Simulation summary

Formula & Symmetry & Method & Bulk modulus [GPa] \\
\hline
Hg$_3$ZnSeTe$_3$ & #160 & PET-MAD-S 1.6 (machine-learned potential) & 42 \\
Mg6S5Te & P3m1 & MACE-MPA-0 (machine-learned potential) & 49 \\